Formula & Case & Method & Remark & Result \\
\hline
4H-SiC(0001), with one OH on each top Si atom & ordered monolayer of the aminosilane C10H16F9NSi (O-H* + R-SiMe2(NMe2) → O-SiMe2R* + HNMe2, R = 1H,1H,2H,2H-perfluorohexyl), 2.44 molecules per nm², 1 per cell & BEEF-vdW on rev-vdW-DF2 geometries & not checked against measurements; on the hexagonally stacked one of this polytype's two terraces & monolayer formation energy per molecule from the uncoated substrate and the vapor (negative values favorable) -0.31 eV \\
unmodified AlN (10-10) surface & ordered monolayer of the sulfonic acid C8H18O3S (R-SO3H → RSO3* + H*, R = octyl, H* on a surface anion), coverage 4.32 molecules nm⁻², 2 per surface cell & rev-vdW-DF2 & not checked against measurements & monolayer formation energy per molecule from the uncoated substrate and the vapor (negative values favorable) -4.90 eV; area-normalized reaction energy with respect to the uncoated substrate and the vapor (negative values favorable) -21.2 eV/nm² \\